According to MACE-MPA-0 (machine-learned potential), a neutral Cu-on-Rh antisite (site 1 of 2) in Rh3Cu [I4/mmm] (32-atom cell, Cu-rich) has a formation energy of 0.45 eV.

According to optB86b-vdW, the neutral v$_\text{Ru}$ defect in V$_{5}$RuSi$_{2}$ [P-4m2, #115] (32-atom cell, from the pure elements) (remark: doubtful: it includes the strain energy of another functional's geometry) has a formation energy of 3.59 eV.

According to LDA, a neutral In vacancy (site 1 of 2) in In3GaN2As2 [Amm2] (32-atom cell, from the pure elements) (remark: doubtful: it includes the strain energy of another functional's geometry) has a formation energy of 2.81 eV.

According to r2SCAN, a neutral I interstitial in Ca2AsI [R-3m] (28-atom cell, from the pure elements) has a formation energy of 1.53 eV.

At the PET-OMat-S (machine-learned potential) level, the neutral V$_\text{C}$ defect (site 4 of 4) in SiGe$_{3}$C$_{4}$ [Cm, #8] (32-atom cell, from the pure elements) shows a formation energy of 2.22 eV.

According to r2SCAN+rVV10, the neutral V$_\text{S}$ defect in 2H-CrS$_{2}$ (24-atom cell, Cr-rich) (remark: doubtful: the cells may be in different spin or electronic states, so their differences needn't come from the stated change) has a formation energy of 0.43 eV.

At the mBEEF level, the neutral V$_\text{As}$ defect (site 5 of 7) in In$_{6}$Ga$_{2}$As$_{7}$Sb [Cm, #8] (48-atom cell, from the pure elements) (remark: doubtful: it includes the strain energy of another functional's geometry) shows a formation energy of 2.69 eV.

At the PBEsol level, the neutral V$_\text{Mg}$ defect (next to 10 Mg and 2 Sn) in Mg$_{14}$NiSn [P-6m2, #187] (32-atom cell, from the pure elements) shows a formation energy of 0.83 eV.

At the PET-MAD-S 1.6 (machine-learned potential) level, the neutral V$_\text{La}$ defect (next to 3 N and 3 O) in La$_{6}$CN$_{2}$O$_{3}$ [C2/m, #12] (36-atom cell, from the pure elements) shows a formation energy of 2.67 eV.

At the PBEsol level, the neutral V$_\text{Be}$ defect in CsBeBr$_{3}$ [C2/m, #12] (40-atom cell, from the pure elements) shows a formation energy of 4.33 eV.

At the PET-OMAD-S (machine-learned potential) level, the neutral V$_\text{Pt}$ defect (site 1 of 3) in Pt$_{5}$Ag [P4/mmm, #123] (24-atom cell, Pt-rich) shows a formation energy of 0.74 eV.

At the BLYP level, a neutral S vacancy (site 2 of 2) in Mg3S2Se [Cc] (48-atom cell, from the pure elements) (remark: doubtful: it includes the strain energy of another functional's geometry) shows a formation energy of 4.37 eV.

At the r2SCAN level, the neutral V$_\text{O}$ defect (site 2 of 3) in Ga$_{2}$O$_{3}$ [R3m, #160] (35-atom cell, Ga-rich) shows a formation energy of 0.43 eV.

At the MS-B86bl level, the neutral V$_\text{In}$ defect (6-fold site) in Pd$_{3}$In$_{2}$S$_{2}$ [R-3m, #166] (28-atom cell, from the pure elements) (remark: doubtful: it includes the strain energy of another functional's geometry) shows a formation energy of 1.32 eV.

According to PET-MAD-S 1.6 (machine-learned potential), the neutral V$_\text{Mg}$ defect in Mg$_{2}$Sc$_{3}$Hf [P4/mmm, #123] (24-atom cell, from the pure elements) has a formation energy of 1.54 eV.

According to r2SCAN, the neutral Ge$_\text{Al}$ defect in Hf$_{4}$AlGe$_{7}$ [C2, #5] (48-atom cell, from the pure elements) has a formation energy of 0.26 eV.

According to PBEsol, a neutral Ar interstitial in K3BP2 [C2/c] (24-atom cell, from the pure elements) has a formation energy of 1.06 eV.

At the PET-OMAD-S (machine-learned potential) level, the neutral V$_\text{Y}$ defect in YNi$_{4}$Al [Cmmm, #65] (36-atom cell, from the pure elements) shows a formation energy of 4.38 eV.

At the r2SCAN level, the neutral Zr$_\text{Hf}$ defect in HfZr$_{2}$S$_{6}$ [P-3m1, #164] (36-atom cell, from the pure elements) shows a formation energy of -0.20 eV.

According to r2SCAN+SOC, the neutral Ag$_\text{Zn}$ defect (next to 12 Zn) in HfAgZn$_{14}$ [Amm2, #38] (32-atom cell, from the pure elements) has a formation energy of -0.10 eV.

At the r2SCAN level, a neutral Ga-on-Al antisite in Ca2GaAl [Cmcm] (32-atom cell, from the pure elements) shows a formation energy of -0.20 eV.

At the SevenNet-l3i5 (machine-learned potential) level, a neutral Sn vacancy (3-fold site) in Sn2Ge2STe3 [R3m] (32-atom cell, from the pure elements) shows a formation energy of 0.63 eV.

At the HSE06 level, the neutral Sb$_\text{Al}$ defect (site 4 of 6) in GaAl$_{6}$As$_{6}$Sb [R3m, #160] (42-atom cell, from the pure elements) (remark: doubtful: it includes the strain energy of another functional's geometry) shows a formation energy of 2.97 eV.

According to PBEsol, a neutral As-on-In antisite (site 6 of 6) in In6NAs5 [P3m1] (36-atom cell, from the pure elements) has a formation energy of 1.35 eV.

According to HSE06, a neutral In vacancy (12-fold site) in YbCoIn5 [P4/mmm] (28-atom cell, from the pure elements) (remark: doubtful: it includes the strain energy of another functional's geometry) has a formation energy of 1.31 eV.

According to r2SCAN-L, the neutral V$_\text{S}$ defect (site 7 of 8) in Nb$_{3}$WS$_{8}$ [Cm, #8] (36-atom cell, from the pure elements) (remark: doubtful: it includes the strain energy of another functional's geometry) has a formation energy of 2.29 eV.

According to HSE06, the neutral V$_\text{Hf}$ defect (14-fold site) in Hf$_{5}$Fe$_{2}$Au [I4/mcm, #140] (32-atom cell, from the pure elements) (remark: doubtful: it includes the strain energy of another functional's geometry) has a formation energy of 1.91 eV.

At the HSE06 level, the neutral Pt$_\text{Ga}$ defect (8-fold site) in Sr$_{2}$MgPt$_{4}$Ga$_{3}$ [P-4m2, #115] (40-atom cell, from the pure elements) (remark: doubtful: it includes the strain energy of another functional's geometry) shows a formation energy of 0.27 eV.

At the HSE06 level, a neutral Si vacancy (site 1 of 2) in NbWSi2C4 [P3m1] (32-atom cell, from the pure elements) (remark: doubtful: it includes the strain energy of another functional's geometry) shows a formation energy of 6.62 eV.

According to HSE06, a neutral Se-on-Sb antisite in Sn2Sb2Se5 [P-3m1] (36-atom cell, from the pure elements) (remark: doubtful: it includes the strain energy of another functional's geometry) has a formation energy of 1.20 eV.

At the r2SCAN level, a neutral H interstitial in Hf2N [Pnnm] (24-atom cell, N-rich) shows a formation energy of -0.54 eV.

According to r2SCAN+D3(BJ)-ATM, a neutral Al vacancy in MgAg6Al [P4/mmm] (32-atom cell, from the pure elements) has a formation energy of 1.06 eV.